When CrS2 in I-42d is calculated with rev-vdW-DF2, the E_f is -0.4 eV/atom.
When triclinic tin lead arsenide Sn4PbAs2 in P1 is calculated with DFT-r2SCAN (remark: doubtful: it includes the strain energy of another functional's geometry), the E_f is 0.0 eV/atom.